Computed values

| formula | space group | method | band centre from the valence band top (filled shells, Pu 5f) [eV] | electrons per atom (filled shells, S 3p) | band centre from the valence band top (filled shells, S 3p) [eV] |
|---|---|---|---|---|---|
| Ba2CdPuS5 | Cmc21 | r2SCAN+rVV10 | -1.24 | 5.0 | -1.70 |